Crystal, Space group, Theory, Result
Pt5Zn4In, "P4/mmm, No. 123", r2SCAN, minimum platinum–zinc bond distance d_min 2.65 Å; minimum platinum–indium bond distance d_min 2.86 Å
Ti2Ta5, "I4/mmm, No. 139", r2SCAN, smallest tantalum–tantalum separation d_min 2.84 Å; minimum titanium–tantalum bond distance d_min 2.85 Å
VFeRhPt, Pmmm, r2SCAN, minimum iron–platinum bond distance d_min 2.65 Å; minimum vanadium–rhodium bond distance d_min 2.65 Å
Sc3IrB7, "Cmcm, No. 63", r2SCAN, smallest boron–boron separation d_min 1.75 Å; minimum iridium–boron bond distance d_min 2.24 Å; minimum scandium–boron bond distance d_min 2.45 Å
Ag3ZnIn, "P-1, No. 2", r2SCAN, minimum silver–zinc bond distance d_min 2.65 Å; minimum silver–indium bond distance d_min 2.82 Å
GeBi2Po4, "R-3m, No. 166", r2SCAN+rVV10, minimum germanium–polonium bond distance d_min 3.07 Å; minimum bismuth–polonium bond distance d_min 3.14 Å
CeGeI6, "C2/m, No. 12", r2SCAN+rVV10, minimum germanium–iodine bond distance d_min 2.97 Å; minimum cerium–iodine bond distance d_min 3.00 Å
Y2Zn3Ge4, "Cmce, No. 64", r2SCAN, minimum zinc–germanium bond distance d_min 2.50 Å; minimum yttrium–germanium bond distance d_min 3.03 Å
NaTlPuBr6, "P-31c, No. 163", r2SCAN+rVV10, minimum plutonium–bromine bond distance d_min 2.76 Å; minimum sodium–bromine bond distance d_min 2.93 Å; minimum thallium–bromine bond distance d_min 3.24 Å
Cs2TlRuF6, "Fm-3m, No. 225", r2SCAN, minimum ruthenium–fluorine bond distance d_min 2.01 Å; minimum thallium–fluorine bond distance d_min 2.63 Å; minimum cesium–fluorine bond distance d_min 3.30 Å
La5Fe2B6, "R-3m, No. 166", r2SCAN, smallest boron–boron separation d_min 1.82 Å; minimum iron–boron bond distance d_min 2.17 Å; minimum lanthanum–boron bond distance d_min 2.79 Å; minimum lanthanum–iron bond distance d_min 3.22 Å
C16H14BN6Tl, "P2_1, No. 4", r2SCAN+rVV10, minimum carbon–hydrogen bond distance d_min 1.08 Å; minimum boron–hydrogen bond distance d_min 1.21 Å; minimum carbon–nitrogen bond distance d_min 1.34 Å; smallest nitrogen–nitrogen separation d_min 1.34 Å; smallest carbon–carbon separation d_min 1.38 Å; minimum thallium–nitrogen bond distance d_min 2.64 Å
Cs2RbPuO5, "Immm, No. 71", r2SCAN, minimum plutonium–oxygen bond distance d_min 1.93 Å; minimum cesium–oxygen bond distance d_min 3.03 Å; minimum rubidium–oxygen bond distance d_min 3.18 Å
BiCrGeO6, "P4_2nm, No. 102", r2SCAN+U, minimum germanium–oxygen bond distance d_min 1.89 Å; minimum chromium–oxygen bond distance d_min 1.98 Å; minimum bismuth–oxygen bond distance d_min 2.09 Å
Ac6TeO12, R-3, r2SCAN, minimum tellurium–oxygen bond distance d_min 1.97 Å; minimum actinium–oxygen bond distance d_min 2.43 Å
K2YUSe4, "P2/m, No. 10", r2SCAN+rVV10, minimum yttrium–selenium bond distance d_min 2.89 Å; minimum uranium–selenium bond distance d_min 2.95 Å; minimum potassium–selenium bond distance d_min 3.26 Å